- adsorbate-free Ir (111) facet, N atom (bonded to C and W, and to Ir of the surface) of intact adsorbed W(NtBu)2(NMe2)2, surface coverage 0.63 nm⁻²: r2SCAN+rVV10 N-C bond distance 1.50 Å, N-W bond distance 1.85 Å, N–Ir(surf) bond length 2.16 Å, height relative to the topmost heavy atom of the surface before adsorption 2.4 Å
- gaseous GeH2(NHMe2), name: (dimethylamine)dihydridogermanium: G0W0@ωB97X-D3(BJ)//ωB97X-D3(BJ) negative of the energy of occupied level 1 relative to vacuum, counted from the highest, degenerate levels grouped 7.8 eV, negative of the energy of occupied level 2 relative to vacuum, counted from the highest, degenerate levels grouped 10.3 eV, negative of the energy of occupied level 3 relative to vacuum, counted from the highest, degenerate levels grouped 11.3 eV, negative of the energy of occupied level 4 relative to vacuum, counted from the highest, degenerate levels grouped 14.3 eV, negative of the energy of occupied level 5 relative to vacuum, counted from the highest, degenerate levels grouped 15.0 eV, negative of the energy of occupied level 6 relative to vacuum, counted from the highest, degenerate levels grouped 15.4 eV
- Ti₂N [#136], chromium substitutional on titanium: PBEsol on r2SCAN geometries (remark: not checked against measurements) dissolution energy of Cr with elemental bulk Cr and Ti as reference states 1.54 eV
- overall reaction 5 Ti[CH₃CH(CH₃)O]4(g) + 9 SiH₂Cl₂(g) → Ti₅Si₃(s) + 6 SiHCl₃(g) + 20 CH₃C(CH₃)O(g) + 16 H₂(g): ωB97M(2) with measured sublimation enthalpies and rev-vdW-DF2's formation energy of the solid (remark: the same calculation in ωB97M-V missed its lab check) reaction enthalpy at 298 K 25.19 eV
- h-BN, complex of an aluminum substitutional on boron and an oxygen substitutional on nitrogen, at the measured lattice, charge -1, atom: B with 2 N at 1.42 to 1.44 Å and 1 O at 1.43 Å, 1.4 Å from the defect: PBEsol ΔSCF on r2SCAN geometries (remark: such values missed their lab check, which had only other elements; less sure, as charge may have moved towards the hole) binding-energy shift of the B 1s photoemission peak from its position in the defect-free material 0.40 eV
- amorphous In-Ga-Zn oxide (In:Ga:Zn = 2:1:3), O atom (bonded to 2 In, 1 Ga and 1 Zn at 1.98 to 2.30 Å), defect-free, quenched sample 3: HSE06 on r2SCAN geometries (remark: such values missed their lab check; a learned potential made the glass) nuclear quadrupole coupling constant C_Q of ¹⁷O -2.77 MHz
- OH-terminated α-cristobalite SiO₂(101) with 4.9 single Si-OH groups per nm², band of the N-H stretch of NH bonded to C and Hf (one mode per cell) at the reacting site after the step O-HfCl3* + MeNH2 → O-HfCl2(NHMe)* + HCl (earlier: HfCl4 binds at O-H and loses Cl as HCl), in-plane cell area of 1.6 nm²: rev-vdW-DF2 (remark: such values missed their lab check in r2SCAN+rVV10; the product may have lower forms) vibrational frequency in the harmonic approximation 3355 cm-1
- ZrHfO₄ [#4], erbium substitutional on hafnium, chemically ordered alloy: r²SCAN Q_Bader(Er), q = +1 2.19 e, Q_Bader(Er), q = -1 2.21 e